Computed values

With GGA-PBEsol, we obtain for CaYIr2Ga (Imm2) a formation energy per atom of -0.68 eV atom⁻¹. With rev-vdW-DF2, we obtain for an ultrathin sheet of 2H-NbTe2 (3 monolayers) a density of states N(E) averaged over approximately E_F ± 0.2 eV of 1.011 states/eV per atom. With HSE, we obtain for Na incorporated on the Ta sublattice (next to 4 N and 2 O) in gamma-TaNO (1-in-16 replacement) a substitutional energy of 7.21 eV. Calculations on a Hf2Rh6C(111) slab (Fm-3m) (13.7 Å thick film) with GGA-PBEsol yield a WF of 5.22 eV.